TiP2S6 (space group Fdd2, orthorhombic), at T = 300 K | r²SCAN | lattice thermal conductivity (a): 1.4 W/(m K) | lattice thermal conductivity (b): 3.1 W/(m K) | lattice thermal conductivity (c): 3.6 W/(m K)
Sr2CuO2Cl2 (space group I4/mmm, tetragonal), at T = 300 K | r²SCAN | lattice thermal conductivity: 4.1 W/(m K) | isotopically pure lattice thermal conductivity: 4.2 W/(m K) | lattice thermal conductivity in 100 nm grains: 3.3 W/(m K) | lattice thermal diffusivity: 1.9 mm²/s | isochoric heat capacity: 2.11 MJ/(m³ K) | heat capacity weighted anharmonic linewidth percent of frequency: 2.5